Computed values

Calculations on an O atom (bonded to 2 Ga and 1 Zn; 3.57 Å from the defect) at interstitial H (charge -1; as H on metal; nearest metals Zn at 1.6 Å, Zn at 1.8 Å, Zn at 2.6 Å, Ga at 2.9 Å and Ga at 3.4 Å) in amorphous oxide with a metal composition of In:Ga:Zn = 1:3:6 with r2SCAN (remark: not checked against measurements; a learned potential made the glass; usually not the lowest form at this charge; includes a lasting rearrangement of the glass; without the cell's charged background, about 0.2 eV higher per unit of positive charge; with the core hole its sign may differ) yield an initial-state ΔBE(O 1s) vs. the O mean in the defect-free film of -0.02 eV and an O 1s BE shift (initial state only, same atom, defective minus pristine) of 0.09 eV.
Calculations on the product-side complex on the gas-phase ligand-exchange pathway from TiHCl<sub>3</sub> + SiH<sub>4</sub> to TiH<sub>2</sub>Cl<sub>2</sub> + SiH<sub>3</sub>Cl (total electron spin 0) with PBE0-D3(BJ)//ωB97X-D3(BJ) (remark: not checked against measurements) yield an enthalpy relative to the separated reactants at 298 K of 71.5 kJ mol⁻¹.
With rev-vdW-DF2//r2SCAN+rVV10, we obtain for the removal of one surface atom as GeO(g) on Ge(111):H (1 ML H on the top Ge atoms) after adsorption of 0.8 O per nm² (surface unit cell of 1.25 nm²) (remark: not checked against measurements; an upper bound) an E<sub>removal</sub> (easiest site found, any ligands from the surface) of 3.31 eV.
With r2SCAN, we obtain for monolayer TaOBr<sub>2</sub> in the NbOI<sub>2</sub> structure (paraelectric phase, on the ferroelectric lattice) (remark: not checked against measurements; it has no polar well) a relative energy vs. the polar state of 0.0 meV per 8-atom cell.
Calculations on V_O near the a-HfO<sub>2</sub>/a-Al<sub>2</sub>O<sub>3</sub> interface (3.0 Å into the amorphous HfO<sub>2</sub> from interface 1, site bonded to 3 Hf, E<sub>F</sub> at the VBM of amorphous HfO<sub>2</sub>, vs. O<sub>2</sub> molecules) with HISS (remark: one site in one model; not converged with the cell's size; a lower structure may be missing; not checked against measurements) yield a formation energy, charge state +2 of -2.79 eV.
With r2SCAN, we obtain for chlorine diffusion along the (001) Σ5 twist boundary in fcc Ir (remark: this method missed its lab check) a diffusion activation energy along [310], including any defect formation of 2.49 eV and a diffusion activation energy along [-130], including any defect formation of 2.49 eV.
With r2SCAN, we obtain for Mo on Al's site in ScAl (Pm-3m) a Mo Bader charge of -1.63 e, a local magnetic moment on Mo of 0 μB, a V<sub>rel</sub> of -0.8 Å3, a d<sub>min</sub>(Mo-Sc) of 2.89 angstrom and a d<sub>min</sub>(Mo-Al) of 3.28 angstrom.
Calculations on an O atom (neighbours Zn at 1.95 Å (which has 4 O), Ga at 2.02 Å (4 O), Zn at 2.05 Å (4 O), Zn at 2.12 Å (4 O); 3.97 Å from the defect) at an O vacancy (charge +2; the missing O was bonded to 3 Ga; nearest metals Ga at 2.5 Å, Ga at 3.3 Å, Zn at 3.3 Å, Zn at 3.4 Å and Ga at 3.5 Å) in amorphous Ga-Zn mixed oxide with a molar Ga-to-Zn ratio of 2:1 with r2SCAN with a full core hole (remark: such values missed their lab check; a learned potential made the glass; includes a lasting rearrangement of the glass) yield an O K-edge NEXAFS onset shift referenced to the same atom without the defect of -0.25 eV and a shift of the intensity-weighted mean energy of the O K-edge absorption vs. the same atom with the defect absent of -0.31 eV.
Calculations on the aqueous conversion of [Bi(C5H7O2)(OH)(H2O)2]⁺ (roughly square pyramidal, singlet, ligand bound by 2 carbonyl O) to [Bi(C5H7O2)(OH)(H2O)3]⁺ (pentagonal pyramidal, singlet, ligand bound by 2 carbonyl O) (balanced by liquid water; ligand, in any protonation state: acetylacetonate) with PBE0-D3(BJ)/SMD//B3LYP-D4 with no outer waters (remark: not checked against measurements) yield a standard-state Gibbs free energy change (25 °C) of 4.2 kJ mol⁻¹.
Calculations on HCHO(ads) → HCO(ads) + H(ads) on Rh(111) at a Cl precoverage of 6.0 nm⁻² (1.01 nm² surface supercell) with r2SCAN+rVV10//rev-vdW-DF2 (remark: the same calculation in rev-vdW-DF2 missed its lab check on clean surfaces' barriers; any barrier to entering the layer is left out; the slab's lower magnetic state isn't used) yield a saddle-point energy with respect to the gaseous reactant of -0.67 eV.
With r2SCAN, we obtain for a Zn atom (bonded to 4 O; 3.43 Å from the defect) at an O vacancy (charge 0; the missing O was bonded to 2 In and 2 Zn; nearest metals Zn at 1.6 Å, In at 1.9 Å, In at 2.4 Å, Zn at 2.6 Å and Ga at 3.3 Å) in amorphous oxide with a metal composition of In:Ga:Zn = 1:1:2 (remark: not checked against measurements; a learned potential made the glass; with the core hole its sign may differ) an initial-state ΔBE(Zn 1s) vs. the Zn mean in the defect-free film of -0.05 eV and a Zn 1s BE shift (initial state only, same atom, defective minus pristine) of 0.02 eV.
With r2SCAN, we obtain for substitutional Mg complexed with a C interstitial (Mg<sub>C</sub>–C<sub>i</sub>) in cubic diamond (C) (charge -2, C1 but nearly Cs symmetry, further mode above the host's phonon bands: the 2nd highest of 5 calculated, largest on a C with 3 C as neighbours) (remark: the defect has a further local mode, which wasn't calculated) a harm. freq. of 1909 cm^-1.
Calculations on the gas-phase dissociation Sb(SiMe3)Cl2⁺ → SbCl2⁺ + SiMe3 with ωB97M-V//ωB97X-D3(BJ) (remark: not checked against measurements) yield a D(0 K) of 2.89 eV.
Calculations on a recoiling N atom in GaN (P63mc) (wurtzite structure, bonded to 4 Ga, 192-atom cell at 0 K, kicked along [0.45 -1 0.55 0.56], 32° from pointing at a bonded neighbour, on a line that passes 1.0 Å from the Ga atom 1.6 Å ahead, one trajectory after a recoil of 15.7 eV) with r2SCAN molecular dynamics yield a recoil atom displacement after 294.04 fs of 2.17 angstrom and a recoil atom displacement after 439.57 fs of 2.08 angstrom.
Calculations on Mg incorporated on the Si sublattice complexed with a Si vacancy defect (Mg<sub>Si</sub>–Vac<sub>Si</sub>) in 4H-SiC (#186) (Si_h–Si_k site pair, M(q = -2) = 2 μ_B, M(q = -3) = 3 μ_B) with HSE06 (remark: the same atoms are lower as another defect; the spin is unsure; may be a broken-symmetry spin state; the pair isn't bound at some charges; such barriers missed their lab check, and real ones can be far lower) yield a ΔE<sub>b</sub> for electron capture, q = -2 (classical, from potential energy curves along the configuration coordinate) of 0.56 eV and a nonradiative electron capture barrier in the Marcus approximation, charge state -2 before capture of 0.57 eV.
With r2SCAN+rVV10, we obtain for the band of the O-H stretch of hydrogen-bonded OH bonded to two Zn (the lower in wavenumber of 2 such; one mode per cell) at the reacting site after the step O-MoO2Cl* + H2O → O-MoO2(OH)* + HCl (earlier: MoO2Cl2 binds at O-H and loses Cl as HCl) on a-InGaZnO<sub>4</sub> (6.9 OH/nm²) (1.2 nm² supercell) (remark: not checked against measurements; one small patch, and a learned potential made the glass; the product may have lower forms) an IR intensity per cell with the field normal to the surface of 3.7 km/mol.
With r2SCAN+rVV10//rev-vdW-DF2, we obtain for the AlH(CH<sub>3</sub>)<sub>2</sub> adsorbate on the Al termination of θ-CuAl<sub>2</sub>(001) with an existing chlorine adlayer of 9.6 atoms nm⁻² (1.46 nm² surface supercell) (remark: the same calculation in rev-vdW-DF2 missed its lab check on clean surfaces; the surface itself rearranges; the layer rearranges into a higher form than its reference, and a lower one may exist; the layer has a lower arrangement that the search missed; may include a further rebuilding of the surface) an adsorption energy (negative values indicate binding) of -1.36 eV.
Calculations on an unsupported 8-cation-layer HfO<sub>2</sub> (-101) slab cleaved from the monoclinic P21/c phase (3 HCl(ads) per side per cell, cell area 35 Å²) with r2SCAN+rVV10 (remark: not checked against measurements) yield a bulk-referenced out-of-plane strain between cation planes 1 and 2 (labeled from the surface, two-face average) of -0.5 %, a bulk-referenced out-of-plane strain between cation planes 2 and 3 (labeled from the surface, two-face average) of 0.5 % and a bulk-referenced out-of-plane strain between cation planes 3 and 4 (labeled from the surface, two-face average) of 0.0 %.
Calculations on Au incorporated on the Sb sublattice (Au<sub>Sb</sub>) in orthorhombic Sb<sub>2</sub>Se<sub>3</sub> (at the 4c position, 6 × Se at ⟨d⟩ = 2.95 Å) with r2SCAN+rVV10 with HSE06 band edges (remark: a charge may not be stable; a further charge may be stable) yield a maximum stable charge state, q<sub>max</sub> of 4 e.
With B3LYP-D4/C-PCM, we obtain for the aqueous cleavage of the Si-Sb bond of SiF3-SbH2 (a cluster model of antimony-doped silicon) by HF2⁻ (3 further explicit waters, etchant at 1 mol/L, associative path) (remark: this method missed its lab check) a free energy rise between the two structures that determine the ωB97M-V barrier (25 °C) of 33.6 kJ mol⁻¹.
Calculations on the second transition state in the aqueous oxidation of the Si-Si bond of Si(OH)3-SiF3 (a cluster model of silicon) by peracetic acid (3 further explicit waters, etchant at 1 mol/L, multistep oxidation; at this point: Si-O forms, Si-Si breaks, O-O breaks and H transfer) with ωB97M-V/SMD//B3LYP-D4 yield a Wiberg bond order between the central Si and the leaving Si of 0.62, an IAO-derived charge of the silicon center of 1.49 e, a net atomic charge of the leaving Si from IAO population analysis of 1.66 e and a Wiberg bond index (WBI) for the incipient Si–O bond of 0.18.
With HSE06 on r2SCAN+rVV10 geometries, we obtain for antipolar orthorhombic Pbca Hf<sub>0.5</sub>Zr<sub>0.5</sub>O<sub>2</sub> with an aluminum cation fraction of 12.5% and a compensating oxygen-vacancy concentration of 3.12% of O sites (Hf<sub>14</sub>Zr<sub>14</sub>Al<sub>4</sub>O<sub>62</sub> SQS supercell, one configuration, matched to the polar phase's (001) plane at +2% biaxial strain, own lowest-energy orientation) (remark: not checked against measurements) a total energy referenced to the monoclinic film of 117.2 meV per formula unit.
With r2SCAN-D4/SMD//B3LYP-D4, we obtain for aqueous Si-C bond cleavage of SiF<sub>3</sub>-CH=CH<sub>2</sub> by OH⁻ (cluster model of an as-deposited or plasma-treated low-k film) (explicit solvation by 3 further H2O, 1 mol dm⁻³ etchant, associative mechanism as an alternative to the lowest route found) (remark: this method missed its lab check; rough, as a constrained structure stands in for a saddle) an overall free-energy barrier ΔG‡ (25 °C, largest climb from the reactants or any earlier minimum) of 111.4 kJ mol⁻¹.
With ωB97M-V/C-PCM//B3LYP-D4, we obtain for H<sub>3</sub>PO<sub>4</sub> cleavage of the Si-O bond in Si(CF<sub>3</sub>)(OH)<sub>2</sub>-OSiH<sub>3</sub>, a cluster model of a low-k film or silane monolayer, in aqueous solution (3 added explicit waters, c(etchant) = 1 mol/L, along the associative path) (remark: this method missed its lab check) a Gibbs energy change ΔG for forming the prereaction complex from the separated reactants at 25 °C of 20.8 kJ mol⁻¹, a Gibbs free energy of the first transition state (Si-O bond formation) relative to the separated reactants at 25 °C of 41.0 kJ mol⁻¹, a Gibbs free energy at 25 °C of adduct intermediate Int1 referenced to the infinitely separated reactants of 32.4 kJ mol⁻¹, a G<sub>rel</sub> of intermediate 2 (adduct, 25 °C, reference: reactants at infinite separation) of 42.7 kJ mol⁻¹, a relative Gibbs energy of TS3 (Si-O scission, 25 °C, separated reactants = 0) of 48.9 kJ mol⁻¹ and a relative Gibbs energy of the post-reaction complex (25 °C, separated reactants as zero) of 26.0 kJ mol⁻¹.
With B3LYP-D4/C-PCM, we obtain for the fifth transition state in the aqueous cleavage of the Si-N bond of Si(NH2)2(OH)-NHSiH3 (a cluster model of silicon nitride) by acid hydrolysis with H3O⁺ (6 further explicit waters, etchant at 1 mol/L, associative path; at this point: H transfer) a r(Si–N_leaving) of 1.806 angstrom and a magnitude of the imaginary wavenumber of 834 cm^-1.
With PBEsol on r2SCAN+rVV10 geometries, we obtain for Sr/Hf co-doped BaTiO<sub>3</sub> perovskite (1 Sr replacing Ba and 1 Hf replacing Ti per 8 f.u.) (unstressed R3m structure, one quasi-random configuration, a ≤ b ≤ c in pseudocubic notation) (remark: not checked against measurements) a mean O Born charge Z* parallel to a of -2.97 e, a mean O BEC along b of -2.97 e and a mean Born effective charge Z*<sub>cc</sub> of O of -2.97 e.
Calculations on [Mg(H<sub>2</sub>O)<sub>6</sub>]²⁺(aq) + C<sub>10</sub>H<sub>12</sub>N<sub>2</sub>O<sub>8</sub>⁴⁻(aq) ⇌ [Mg(C<sub>10</sub>H<sub>12</sub>N<sub>2</sub>O<sub>8</sub>)(H<sub>2</sub>O)]²⁻(aq) + 5 H<sub>2</sub>O (ligand, in any protonation state: ethylenediaminetetraacetate) with ωB97M-V/C-PCM//B3LYP-D4 with no outer waters (remark: the same calculation in ωB97M-V/SMD missed its lab check) yield a decadic logarithm of the complexation constant at 25 °C of 46.2.
Calculations on Al incorporated on the Hf sublattice complexed with La incorporated on the Hf sublattice (Al<sub>Hf</sub>–La<sub>Hf</sub>) in ordered Hf<sub>0.5</sub>Zr<sub>0.5</sub>O<sub>2</sub> (#7) (polar orthorhombic phase, Hf and Zr in alternate (001) planes, charge -1, spin 1/2, about C1 symmetry, nucleus: Al with 6 O at 1.88 to 2.02 Å, part of the defect, 1.88 Å from the atom with the most spin) with PBEsol on HSE06 geometries (remark: this charge is never the stable one) yield a ²⁷Al nuclear quadrupole coupling constant (NQCC) of -5.45 MHz and an integrated spin magnetization in the atom's Voronoi volume of -0.007 electrons.
Calculations on one N atom on free-standing monolayer h-BN with a 21.8° tilt grain boundary of pentagons and heptagons containing B–B bonds (the two faces of the relaxed defect are inequivalent, one labelled upper) with RPBE-D3(0) on r2SCAN+rVV10 geometries (remark: r2SCAN+rVV10 missed the one such barrier measured; bonds of the sheet break open; only between two bound sites, not for getting free; leaving the opening costs more; changing places with one of the sheet's atoms may be far easier; partly strain, at r2SCAN+rVV10's lattice constant) yield a barrier for passage through the layer for an atom arriving from above, measured from where it lands of 2.95 eV and a permeation barrier from below, referenced to the landing site of 1.74 eV.
With rev-vdW-DF2, we obtain for CH<sub>3</sub>C(CH<sub>2</sub>)NH<sub>2</sub> on Al-terminated NiAl(100) a minimum bond length from adsorbed-species carbon to surface aluminum of 2.04 angstrom, a minimum bond length from adsorbed-species nitrogen to surface aluminum of 2.03 angstrom, a length of the longest C-C bond within the adsorbed species of 1.55 angstrom and a C–N bond length in the adsorbate of 1.54 angstrom.
Calculations on interstitial O in amorphous Ga-Zn oxide (Ga:Zn = 1:2) (charge -2, as an oxide ion, with O bonded to Zn at 1.94 Å, Zn at 2.04 Å, Zn at 2.07 Å, Zn at 2.08 Å) with r2SCAN (remark: a learned potential made the glass; a lower form exists) yield a largest harmonic vibrational wavenumber with only the defect atoms free to move of 511 cm^-1 and a Bader charge on that O atom of -1.30 e.
With PBEsol on r2SCAN geometries, we obtain for Cu incorporated on the Si sublattice (Cu<sub>Si</sub>) in NiSi<sub>2</sub> (#225) (remark: not checked against measurements) a solution energy of Cu relative to bulk Cu and bulk Si of -0.33 eV.